First-principles data

crystal, symmetry, system, functional, remark, result
cubic carbon, Fd-3m, "W_C, defect charge +2, W in a relaxed off-site position, scattering by free carriers excluded, 1e20 defects per cm³", HSE06 (partly with r2SCAN force constants) + T-matrix and Boltzmann transport, "the same calculation in r2SCAN missed its lab check on dopants that give free carriers; from a small supercell, whose images affect the defect strongly", mean phonon-defect scattering rate from the mass change alone (4 THz) 24 ns⁻¹; mean phonon-defect scattering rate from the mass change alone (6 THz) 1300 ns⁻¹; mean phonon-defect scattering rate from the mass change alone (8 THz) 270 ns⁻¹; mean phonon-defect scattering rate from the mass change alone (12 THz) 78 ns⁻¹; mean phonon-defect scattering rate from the mass change alone (16 THz) 55 ns⁻¹; mean phonon-defect scattering rate from the mass change alone (24 THz) 75 ns⁻¹
aluminium antimonide, -, "Ti_Al, charge state -1, 2 unpaired electrons, free-carrier scattering neglected, defect concentration 1 × 10²⁰ cm⁻³", r2SCAN + T-matrix and Boltzmann transport, this method missed its lab check on dopants that give free carriers; leaves out scattering by the defect's spin or reorientation, mean phonon-defect scattering rate from the mass change alone (0.5 THz) 0.0020 ns⁻¹; mean phonon-defect scattering rate from the mass change alone (1 THz) 0.043 ns⁻¹; mean phonon-defect scattering rate from the mass change alone (1.5 THz) 0.53 ns⁻¹; mean phonon-defect scattering rate from the mass change alone (2 THz) 2.5 ns⁻¹; mean phonon-defect scattering rate from the mass change alone (3 THz) 2.0 ns⁻¹
rhombohedral IGZO, R3m, "W_Zn, ordered host, 1×10²⁰ defects per cm³ in charge state +4, excluding free-carrier scattering", HSE06 (partly with r2SCAN force constants) + T-matrix and Boltzmann transport, "the same calculation in r2SCAN missed its lab check on dopants that give free carriers; the real, disordered material conducts heat much less well", mean phonon-defect scattering rate from the mass change alone (1.5 THz) 3.2 ns⁻¹
zinc monoxide, -, "C_O, 1×10²⁰ cm⁻³ defects in the +4 charge state, C displaced on relaxation into an interstitial–vacancy-like pair, without phonon–carrier scattering", HSE06 (partly with r2SCAN force constants) + T-matrix and Boltzmann transport, "the same calculation in r2SCAN missed its lab check on dopants that give free carriers; from a small supercell, whose images affect the defect strongly; rough, as an atom is too loosely held to be harmonic; the force constants are rough", mean phonon-defect scattering rate from the mass change alone (1.5 THz) 0.0025 ns⁻¹; mean phonon-defect scattering rate from the mass change alone (2 THz) 0.0075 ns⁻¹; mean phonon-defect scattering rate from the mass change alone (3 THz) 0.056 ns⁻¹; mean phonon-defect scattering rate from the mass change alone (4 THz) 0.062 ns⁻¹
cubic boron nitride, F-43m, "Zr_B, uncharged, spin moment 1 μB per defect, 1e20 defects per cm³", r2SCAN + T-matrix and Boltzmann transport, this method missed its lab check; leaves out scattering by the defect's spin or reorientation; the force constants are rough, mean phonon-defect scattering rate from the mass change alone (3 THz) 1.3 ns⁻¹; mean phonon-defect scattering rate from the mass change alone (4 THz) 5.6 ns⁻¹; mean phonon-defect scattering rate from the mass change alone (6 THz) 110 ns⁻¹; mean phonon-defect scattering rate from the mass change alone (8 THz) 580 ns⁻¹; mean phonon-defect scattering rate from the mass change alone (12 THz) 81 ns⁻¹; mean phonon-defect scattering rate from the mass change alone (16 THz) 60 ns⁻¹
4H-carborundum, P6_3mc, "Ir_C, 4H phase, Ir displaced from the quasi-cubic C site on relaxation, -1 charge state, 1×10²⁰ defects per cm³, without phonon-electron scattering", r2SCAN + T-matrix and Boltzmann transport, this method missed its lab check on dopants that give free carriers, mean phonon-defect scattering rate from the mass change alone (2 THz) 4.9 ns⁻¹; mean phonon-defect scattering rate from the mass change alone (3 THz) 64 ns⁻¹; mean phonon-defect scattering rate from the mass change alone (4 THz) 810 ns⁻¹; mean phonon-defect scattering rate from the mass change alone (6 THz) 140 ns⁻¹; mean phonon-defect scattering rate from the mass change alone (8 THz) 63 ns⁻¹; mean phonon-defect scattering rate from the mass change alone (12 THz) 80 ns⁻¹